Calculated properties

| Crystal | Space group | Case | Theory | Result |
|---|---|---|---|---|
| Ga2TaO5 | I4/m | - | r²SCAN | V/N 12.2 Å^3/atom |
| intermetallic LiMnOs₃ | No. 12 | - | r²SCAN | heat of formation 0.02 eV atom⁻¹ |
| palladium antimonide Pd₈Sb | No. 139 | (100) surface plane | r²SCAN | work function Φ 4.86 eV |
| Y4GaN5 | P1 | - | r²SCAN | V/N 14.3 Å^3/atom |
| manganese tungsten oxide Mn₄WO₅ | No. 87 | - | r²SCAN+U | crystallographic density Dx 7.26 g/cm3; energy above the convex hull of competing phases 306 meV per atom; electronic DOS g(EF) 0.03 per eV per atom |
| α-niobium oxyphosphate | - | - | r²SCAN, harmonic | r2SCAN frequency of the lowest optical mode at Γ (negative values denote imaginary frequencies) 69 1/cm; maximum Γ-point phonon frequency ω_max (r²SCAN, no non-analytic term correction) 1171 1/cm; softest cell-doubling zone-boundary phonon in r2SCAN (imaginary frequencies given as negative) 67 1/cm; max. imag. phonon freq. (r2SCAN, listed as negative, 0 if none) 0 1/cm; ω_max (r2SCAN) 1235 1/cm; average phonon frequency ⟨ω⟩ calculated with r2SCAN 492 1/cm |
| niobium tungsten oxide NbWO₄ | No. 13 | - | r²SCAN+U | magnetic moment 0.00 μB per atom |
| lanthanum niobium germanide La₃Nb₂Ge₂ | No. 63 | - | r²SCAN | magnetic moment 0.00 μB per atom |
| lutetium chromium molybdenum oxide LuCr₂Mo₅O₁₂ | No. 146 | - | r²SCAN+U | heat of formation -2.26 eV atom⁻¹ |
| barium manganese oxide Ba₃Mn₃O₇ | No. 9 | - | r²SCAN | G-modulus 51 GPa; E 128 GPa |
| CuSnO3 | Cc | - | r²SCAN+rVV10 | V/N 11.1 Å^3/atom |
| hafnium zinc carbide Hf₃ZnC₂ | No. 194 | - | r²SCAN | K0 154 GPa |